Calculated properties

GaAlIr2 (Fm-3m) / r2SCAN (remark: doubtful: the average over energy may be far from the value at the Fermi level itself, and can even change the other way) / electronic DOS in a window of about ±0.2 eV centered on the Fermi energy: 0.391 states/eV per atom / ⟨v_F⟩: 3.673 10⁵ m/s
C18H12Br4 (P-1), (001) biaxial strain, ε = +2.4% / HSE06+D3 / calculated electronic band gap: 2.26 eV
In3Ni2Mn (P4/mmm), under an applied pressure of 6 GPa / HSE06 / calculated electronic band gap: 0.00 eV
In2Au2Co (P3m1) / PET-OMat-S (machine-learned potential) / compression modulus: 85 GPa